## amorphous Si:H (10 at.% H, density 2.199 g/cm³)
r2SCAN results
remark: a learned potential made the glass
low-frequency dielectric constant: 14.7

## amorphous aluminum lanthanum hafnium oxide (La/(Al+La+Hf) = 0.38, Hf/(Al+La+Hf) = 0.22)
r2SCAN results
remark: a learned potential made the glass
low-frequency dielectric constant: 17.0

## amorphous Hf80Zr20 oxide
r2SCAN results
remark: a learned potential made the glass
low-frequency dielectric constant: 20.0

## amorphous barium aluminum hafnium oxide (Al/(Ba+Al+Hf) = 0.35, Hf/(Ba+Al+Hf) = 0.29)
r2SCAN results
remark: a learned potential made the glass
low-frequency dielectric constant: 12.0